Crystal & Symmetry & Case & Theory & Density of electronic states g(E) within roughly 0.4 eV on either side of the Fermi level [states/eV per atom] \\
\hline
ordered Hf$_{0.375}$Zr$_{0.625}$N & P3m1 & - & BEEF-vdW & 0.270 \\
Hf$_5$Nb$_3$CN$_7$ & Pm & neutral vacancy on the Nb sublattice (V$_{\mathrm{Nb}}$) (site 3 of 3), supercell of 32 atoms & LDA & 0.286 \\